First-principles data

orthorhombic WVC2 (Pmm2, no. 25), -0.75% biaxial strain in the (100) plane by PBE -> lattice constant a 2.786 Å, lattice constant b 2.859 Å, lattice constant c 4.943 Å, density 10.91 g/cm³, mean distance to the nearest neighbour 2.149 Å, shortest distance from W to its first shell of neighbours 2.169 Å
tetragonal Be3B2O6 (P42/mnm, no. 136), -3% uniaxial strain along [100] by WC -> calculated smallest direct gap 7.947 eV
orthorhombic ZrSi4CGe4 (Imm2, no. 44) by MACE-MPA-0 (machine-learned potential) -> volume 20 Å³ per atom
tetragonal AuAgCu2 (P4/mmm, no. 123) by EAM (force field) -> bulk modulus 126 GPa